Computed values

Q: What does rev-vdW-DF2 give for the band of the Mo-O stretch of O bonded to three Hf and Mo (mixed with the symmetric Mo-F stretch of F bonded to Hf and Mo; one mode per cell) at the reacting site after the step O-H* + MoF6 → O-MoF5* + HF on hydroxylated monoclinic HfO2(-111), with 2.3 terminal OH and 2.3 bridging OH per nm² (1.3 nm² cell) (remark: not checked against measurements; other bonds also changed, which the equation doesn't show; the product may have lower forms)?
A: The infrared intensity per cell for polarization perpendicular to the surface is 150 km/mol.